First-principles data

1. AgErOS (I-4m2): PBE heat of formation -1.43 eV/atom